{"compound": "unsupported (101) thin film of I41/amd anatase TiO₂ with a thickness of 6 metal-atom layers", "system": "2×1 cell, bare, Al–F codoped (1 Al for Ti, 1 F for O) per 39 Å² cell, dopants in the second cation layer", "method": "r2SCAN+rVV10", "remark": "not checked against measurements", "average effective coordination number (ECN) of aluminum atoms": 6.0, "average bond length around aluminum [Å]": 1.877, "avg. Al partial charge (Bader) [e]": 2.53, "⟨N_cat⟩ of F": 3, "average bond length around fluorine [Å]": 2.080, "avg. F partial charge (Bader) [e]": -0.83}